Simulation summary

r2SCAN+rVV10 with HSE06 band edges run on SrCaTeSe (R3m), F_{Se}, at the defect's most favorable μ limit finished: formation energy at the VBM for charge state +1 = -0.86 eV
DFT-r2SCAN run on zinc orthotitanate(0 0 1) slab (P4322), a half-occupied layer of Zn termination above O finished: surface energy γ = 1.1 J m-2
DFT-r2SCAN run on LaVOSe2(0 0 1) slab (C2/m), a half-occupied layer of Se termination above a half-occupied layer of V, a half-occupied layer of Se and LaSe finished: surface energy γ = 0.5 J m-2
DFT-r2SCAN run on Sr2Pd2Al(0 1 0) slab (Fdd2), a half-occupied layer of Al termination above Sr finished: displacement of surface aluminum atoms away from the middle of the slab = -0.38 Å
DFT-r2SCAN run on KPO2NH(10-11) slab (R-3), O termination above KO, from the bulk band edges finished: electron affinity χ = 0.8 eV
DFT-r2SCAN run on Ba(ClO4)2·3H2O(11-22) slab (P63/m), O termination above a half-occupied layer of H and 2 O, from the bulk band edges finished: electron affinity χ = 1.7 eV
DFT-r2SCAN run on skutterudite BaPt4Ge12, V_{Ge}^0, Ge-rich finished: formation energy without structural relaxation = 1.73 eV, Δμ_tot = 0.0 μ_B
DFT-HSE06 run on monoclinic hafnium oxide, F_{O}-S_{O} associate (remark: F_O–S_O(+7) is lower with its parts further apart; F_O–S_O(+7) may not be converged; a level of F_O–S_O may be missing) finished: magnetic moment (q = +7) = 0 μ_B
DFT-HSE06 run on Ba2HfSe2S2 (I4/mmm), Nb on Hf's site (remark: further charges may be stable) finished: E(+1/0) - E_VBM = 0.92 eV, E_CBM - E(+1/0) = 0.48 eV
r2SCAN+rVV10 run on Sn5O6(1 0 0) slab (P21/c), Sn termination above O and O, from the bulk band edges finished: IP = 5.0 eV
r2SCAN+rVV10 with HSE06 band edges run on Ga4Sb3As (P-43m), As_{Ga}, at the defect's most favorable μ limit (remark: further charges may be stable) finished: ΔHf (EF = E_VBM + Eg/2) = 1.72 eV
DFT-r2SCAN run on Ca2B6O11 (P21/c), (001) surface, ending in BO (out of BO2) over B, O (out of BO2), O, BO, BO, CaO2, 2 O, BO, Ca, BO, BO, Ca, BO, 2 O, CaO2, BO, BO, O and BO2 finished: surface energy γ = 0.9 J m-2
DFT-r2SCAN run on AgPdGaO4 (Imma), (001) surface, ending in half a plane of Ag over 2 O finished: mean specific surface energy = 1.11 J m-2, azimuthally averaged mean surface stress (tensile > 0) = 0.4 N/m
DFT-r2SCAN run on CaRuO4(0 0 1) slab (Pbcn), O termination above O finished: position of filled surface states above the valence band edge = 0.27 eV, isotropic surface stress f (tensile positive) = 1.9 N/m
DFT-HSE06 run on Y4Zr3O12 (P1), (10-2) surface, ending in 3 O over 2 O, from the bulk band edges finished: IP = 7.1 eV
r2SCAN+U run on ZnCoCr4O8(1 0 0) slab (F-43m), a half-occupied layer of Zn termination above 2 O, from the bulk band edges finished: electron affinity χ = 2.3 eV
DFT-r2SCAN run on NiPd3Si4(1 0 0) slab (P21/m), a half-occupied layer of Pd termination above Si finished: electron work function = 4.6 eV
r2SCAN+rVV10 run on CuRe2O8 (P-1) finished: monolayer EA = 6.88 eV, net magnetic moment of the monolayer = 1 μB per formula unit, layer height h from lowest to highest nucleus = 6.92 Å, repeat distance per layer in the bulk = 6.93 Å, distance of closest approach between atoms of different layers = 2.93 Å
r2SCAN with HSE06 band edges run on zinc-blende BeS (F-43m) finished: n-type pinning energy below the conduction band minimum = 0.06 eV
DFT-HSE06 run on TaNbO4 (C2/m), (100) surface, ending in O over Nb, from the bulk band edges finished: electron affinity χ = 3.7 eV
r2SCAN with HSE06 band edges run on octalithium plumbate (R-3), H_{i} (remark: further charges may be stable) finished: number of unpaired spins in charge state +1 = 0.00, number of unpaired spins in charge state 0 = 1
r2SCAN+rVV10 run on Ba7Al4Sb9(0 1 0) slab (Pmmn), Ba termination above Sb and Ba2AlSb2 finished: displacement of surface barium atoms away from the middle of the slab = -0.41 Å
r2SCAN+rVV10 with HSE06 band edges run on Zn3BeTe4 (P-43m), Zn vacancy, in the growth that favours it most (remark: further charges may be stable) finished: formation energy at the VBM for charge state -1 = 2.00 eV, formation energy at the VBM for charge state -2 = 2.67 eV
r2SCAN with HSE06 band edges run on rutile tin dioxide (P42/mnm), Na_{Sn} (remark: further charges may be stable) finished: E(0/-1) - E_VBM = 0.99 eV, E_CBM - E(0/-1) = 1.85 eV, E(-2/-3) - E_VBM = 2.10 eV, E_CBM - E(-2/-3) = 0.74 eV
DFT-HSE06 run on brannerite-type zinc metavanadate (C2/m), F_{O}, Wyckoff position 4i (0.35, 0, 0.89) finished: E(+1/0) - E_VBM = 1.99 eV, E_CBM - E(+1/0) = 1.83 eV
r2SCAN+rVV10 with HSE06 band edges run on Sr4As2O (I4/mmm), H_{i} finished: E(+1/-1) - E_VBM = 0.87 eV, E_CBM - E(+1/-1) = 0.96 eV
DFT-r2SCAN run on L12 LiAl3(1 0 0) slab, LiAl termination above 2 Al finished: electron work function = 4.0 eV
DD-RSH-CAM run on cubic hafnium(IV) nitride, N_{i} finished: E(+1/0) - E_VBM = 0.51 eV, E_CBM - E(+1/0) = 1.36 eV, E(0/-1) - E_VBM = 0.60 eV, E_CBM - E(0/-1) = 1.28 eV
r2SCAN+rVV10 run on iron diselenide (Cmce) finished: E_exf = 22.7 meV/Å², exfoliation energy per atom = 78 meV/atom, exfoliation energy from a more stable stacking = 23.6 meV/Å², monolayer density of states at the Fermi level = 0.54 per eV per atom, monolayer work function = 5.24 eV
DFT-HSE06 run on RbSbBrF3 (P-1), interstitial Br finished: E(+1/0) - E_VBM = 1.52 eV, E_CBM - E(+1/0) = 3.25 eV, E(0/-1) - E_VBM = 1.66 eV, E_CBM - E(0/-1) = 3.12 eV
DFT-r2SCAN run on Ta2NbC3(0 0 1) slab (Immm), a half-occupied layer of NbC termination above TaC finished: electron work function = 3.6 eV
DFT-HSE06 run on Ga8SbAs7 (F-43m), As_{Ga}, Wyckoff position 16e at (0.13, 0.13, 0.13) (remark: further charges may be stable) finished: E(+2/+1) - E_VBM = 0.36 eV, E_CBM - E(+2/+1) = 0.55 eV, E(+1/0) - E_VBM = 0.69 eV, E_CBM - E(+1/0) = 0.22 eV